With optB88-vdW//r2SCAN+rVV10, we obtain for tricarbonyl(trimethylenemethane)ruthenium adsorbed on a full inhibitor layer of butanethiol (bound by BuSH + F* → C4H9S* + HF; 4.2 per nm²) on non-crystalline HfO2 with an areal fluorine density of 6.7 atoms nm⁻² (1.19 nm² cell) (remark: not checked against measurements; one patch of a glass that a learned potential made; the slab has a lower form) an energy change on adsorption of the intact molecule (negative if bound) of -0.88 eV. Calculations on tetrakis(dimethylamido)hafnium adsorbed on a full inhibitor layer of phenol (bound by phenol → C6H5O* + ½ H2; 2.7 per nm²) on bare W(110) (1.48 nm² cell) with rev-vdW-DF2//r2SCAN+rVV10 (remark: not checked against measurements) yield an energy change on adsorption of the intact molecule (negative if bound) of -0.85 eV. With RPBE//r2SCAN+rVV10, we obtain for bis(N,N'-diisopropylacetamidinato)cobalt adsorbed on bare TiN(100) (1.78 nm² cell) (remark: not checked against measurements; the adsorbed molecule has a nearly broken bond) an energy change on adsorption of the intact molecule (negative if bound) of 1.10 eV. Calculations on bis(1-dimethylamino-2-propoxo)nickel adsorbed on a full inhibitor layer of (dimethylamino)trimethylsilane (bound by SiMe3(NMe2) + H* → SiC3H9* + C2H7N; 2.8 per nm²) on amorphous SiO2 with 4.1 OH per nm² (1.45 nm² cell) with rev-vdW-DF2//r2SCAN+rVV10 (remark: not checked against measurements; crowded by its periodic images; one patch of a glass that a learned potential made; the slab has a lower form) yield an energy change on adsorption of the intact molecule (negative if bound) of -0.56 eV.